compound, symmetry, system, observed, method, remark, result
Ni6AuCu2Sn3, P-3m1, -, -, GGA-PBEsol, -, calculated band gap 0.00 eV
GaAl2As3, C2/m, "Be substituting for Al, 1 in 10", -, GGA-PBEsol, -, density of states within about 0.4 eV of the Fermi level 0.434 states/eV per atom
wurtzite silver(I) bromide(11-20) surface, P6_3mc, film 8.7 angstroms in thickness, AgBr (Fm-3m): ionisation energy = 6 eV (photoemission threshold), GGA-PBEsol, -, ionization potential 6.06 eV
wurtzite GaP, P63mc, "(10-10) surface, 10.1 Å film", GaP (F-43m): ionisation energy = 6 eV (approximate), HSE06@PBE, -, ionization potential 5.69 eV
MnNbSi, P-62m, "Ga substituting for Si (Ga_Si) (next to 6 Mn and 3 Nb), 16.7% Ga doping", -, GGA-PBEsol, -, lattice constant a 6.386 Å; lattice constant c 3.444 Å; mean distance from the doped site to its 9 nearest neighbours 2.484 Å; change in volume per atom 0.881 %
ZrN (zirconium mononitride), P6_3/mmc, "(10-10) slab, film 8.2 angstroms in thickness", -, GGA-PBEsol, -, mean distance to the nearest neighbour 2.224 Å; distance between the film's outermost nuclei 6.867 Å; shortest distance between two atoms 2.189 Å
Al4TaTi(010) surface, Amm2, film 5.9 angstroms in thickness, -, r²SCAN, doubtful: it includes the strain energy of another functional's geometry, surface energy 1.97 J/m2
ordered GaAs0.75P0.25, P-43m, -, -, LDA, -, energy of mixing from GaP and GaAs in the F-43m structure 5.671 meV/atom
brunogeierite (GeFe2O4), -, -, -, r²SCAN, -, magnetic moment 1.14 μB/atom
CuGaS2 (copper gallium disulfide), Pmn2_1, "(100) slab, film 5.7 angstroms in thickness", -, PET-MAD-S 1.6 (machine-learned potential), -, surface energy 0.45 J/m2
alpha-bismuth(III) oxide(010) surface, -, film 12.1 angstroms in thickness, -, GGA-PBEsol, -, mean distance to the nearest neighbour 2.143 Å; distance between the film's outermost nuclei 11.33 Å; shortest distance between two atoms 2.104 Å
2H-TaS2, P63/mmc, -, -, WC, -, density of states within about 0.2 eV of the Fermi level 0.746 states/eV per atom
ordered MoS1.5Te0.5, P3m1, "neutral vacant Mo site (Va_Mo) (next to 3 S and 3 Te), pure-element reservoirs, 24-atom supercell", -, PET-OMat-S+D3(BJ) (machine-learned potential), -, formation energy 3.80 eV
InPdLi2(110) surface, F-43m, film 4.5 angstroms in thickness, -, LDA, -, work function 3.57 eV
ordered HfGe0.5Si1.5(100) surface, C2, film 4.4 angstroms in thickness, -, r²SCAN, doubtful: it includes the strain energy of another functional's geometry, surface energy 1.48 J/m2
Sn2HfS3Se3, -, 2D sheet, -, WC, -, calculated band gap 0.54 eV
Al3PAsSb, Cm, "neutral Al-on-Sb antisite, 54-atom cell, from the pure elements", -, PBE+D3(BJ), doubtful: it includes the strain energy of another functional's geometry, formation energy 2.43 eV
WTa2Si6, C222, -, -, GGA-PBEsol, -, volume 14.0 Å³/atom
CuHfGe(001) surface, I4/mmm, film 20.0 angstroms in thickness, -, revPBE, -, density of states within about 0.2 eV of the Fermi level 0.363 states/eV per atom
ordered Cd0.5Zn0.5S(10-10) surface, P6_3mc, film 10.4 angstroms in thickness, -, PW91, doubtful: it includes the strain energy of another functional's geometry, surface energy 0.49 J/m2
ordered Mg0.2Hg0.2Zn0.6S, Cm, "neutral vacant Zn site (Va_Zn) (site 1 of 3), calculated in a cell of 30 atoms", -, GGA-PBE, -, mean outward shift of the defect site's first shell of neighbours 0.011 Å; largest shift of a host atom 0.235 Å
ordered Si0.5Ge0.5, P-3m1, "neutral vacant Ge site (Va_Ge) (next to 1 Ge and 3 Si), 32-atom supercell at -1.2% (0001) epitaxial strain", -, GGA-PBEsol, doubtful, net spin moment of the cell 0.307 μB; largest spin moment on one atom 0.014 μB
MoO3 (molybdenum(VI) oxide), P4/nmm, -, "MoO3 (Pnma): Debye temperature = 340 K (calorimetric, specific heat)", GGA-PBE, doubtful, elastic constant C44 31.37 GPa; Poisson's ratio (Hill average) 0.192; longitudinal speed of sound in a polycrystal 5.947 km/s; transverse speed of sound in a polycrystal 3.671 km/s; elastic Debye temperature 490.1 K
hcp Cd, P63/mmc, -, -, GGA-PBE, -, density of states within about 0.2 eV of the Fermi level 0.338 states/eV per atom
WZ gallium(III) arsenide(10-10) surface, -, film 6.9 angstroms in thickness, "GaAs (cubic, F-43m): electron affinity = 4.07 eV", LDA, -, electron affinity 4.11 eV
Se (selenium), P3_121, "neutral lattice vacancy (Va_Se), calculated in a cell of 27 atoms", -, GGA-PBEsol, -, mean outward shift of the defect site's first shell of neighbours -0.047 Å; largest shift of a host atom 0.174 Å
TiCdPAs, R3m, -, -, GGA-PBEsol, -, calculated widest gap near the Fermi level 0.601 eV; calculated gap between filled and empty levels 0.601 eV
Te5Se7, P1, -, -, GGA-PBEsol, -, calculated widest gap near the Fermi level 0.295 eV; calculated gap between filled and empty levels 0.295 eV
α-silicon nitride, P31c, "S substituting for N (S_N) (site 2 of 4), 1-in-16 replacement", -, revPBE, doubtful: it includes the strain energy of another functional's geometry, substitution energy 5.92 eV
LaSO(110) surface, Cmce, film 13.4 angstroms in thickness, -, GGA-PBEsol, -, ionization potential 3.39 eV
NiAs-type nickel(II) selenide, -, "Fe substituting for Ni (Fe_Ni), 1-in-16 replacement", -, GGA-PBEsol, -, lattice constant a 3.648 Å; lattice constant c 5.109 Å; mean distance from the doped site to its 8 nearest neighbours 2.472 Å; change in volume per atom -0.107 %
Ti2CuS4, I4_1/amd, -, -, GGA-PBE, doubtful, density of states within about 0.4 eV of the Fermi level 0.480 states/eV per atom